Calculations on a neutral Fe vacancy in FeAl2 (Fddd) (48-atom cell) with DFT (r2SCAN) yield a mean outward shift of the defect site's first shell of neighbours of 0.000 Å and a largest shift of a host atom of 0.117 Å. With PET-OMAD-S (machine-learned potential), we obtain for the (11-20) surface of Mo4GaGeC2 (P-6m2) (7.7 Å film) a surface energy of 2.28 J/m².